Calculated properties

The (Ge_Ga + Fe_Ga) complex in wurtzite gallium nitride (charge 0, spin 2, about C1 symmetry, nucleus: Fe with 4 N at 2.02 to 2.10 Å, part of the defect and with the most spin) was studied in PBEsol on HSE06 geometries (remark: transition-metal guests' couplings missed their lab check; the orbital term is left out, and may be large), where its ⁵⁷Fe Fermi contact coupling equals -11.2 MHz and its anisotropic ⁵⁷Fe hyperfine coupling constant b (A∥ = a + 2b) equals 5.01 MHz.
Fe_Hf in HfSiO4 (hafnium silicate) (I4_1/amd) (charge 0, spin 3, about C1 symmetry, nucleus: Fe with 6 O at 1.99 to 2.14 Å, part of the defect and with the most spin) was studied in DD-PBE0 on HSE06 geometries (remark: transition-metal guests' couplings missed their lab check; the ground state is unsure; the orbital term is left out, and may be large), where its ⁵⁷Fe Fermi contact coupling equals -18.8 MHz and its anisotropic ⁵⁷Fe hyperfine coupling constant b (A∥ = a + 2b) equals 0.18 MHz.